Simulation summary

1. AuCdTi2 in P4mm, 1/1 SL: LDA (remark: doubtful: it includes the strain energy of another functional's geometry) formation energy -0.3 eV per atom
2. ordered Mg0.5Cd0.5Se in I-42d: BLYP formation energy -1.1 eV per atom
3. CuAlPd2 in P4/mmm, 1/1 SL: GGA-PBEsol formation energy -0.6 eV per atom
4. Cu2LaLiP2 in P-3m1: HSE (remark: doubtful: it includes the strain energy of another functional's geometry) formation energy -0.9 eV per atom
5. tetragonal zircon VBiO4 in I41/amd: GGA-PBEsol formation energy -2.0 eV per atom
6. Al3CuAg2WMo in Pm, 2/2 SL: GGA-PBEsol formation energy 0.2 eV per atom
7. Sn2Ir2Li in Pmmn: HSE (remark: doubtful: it includes the strain energy of another functional's geometry) formation energy -0.4 eV per atom
8. IrAl2 in Fm-3m: BEEF-vdW formation energy -0.7 eV per atom
9. Pt2B in P63/mmc: RPA@r2SCAN formation energy -0.2 eV per atom
10. RuFeSi4 in Pmma, 2/2 SL: GGA-PBEsol formation energy -0.5 eV per atom
11. SrNa2S2 in P-3m1: WC (remark: doubtful: it includes the strain energy of another functional's geometry) formation energy -1.6 eV per atom
12. NbGaSrBaO6 in R-3m, 2/2 SL: SevenNet-0 (machine-learned potential) formation energy -2.7 eV per atom
13. WZr2SiGe in Pmc21, 2/2 SL: r²SCAN formation energy -0.7 eV per atom
14. Ni2CoMo in P4/mmm: GGA-PBEsol formation energy 0.0 eV per atom
15. Ag2Pt in P-3m1: SCAN+rVV10 (remark: doubtful: it includes the strain energy of another functional's geometry) formation energy 0.0 eV per atom
16. hexagonal Cr2N: r2SCAN+rVV10 formation energy -0.3 eV per atom [experimental value: formation enthalpy -30.5 kcal/mol, or -0.441 eV/atom (298 K)]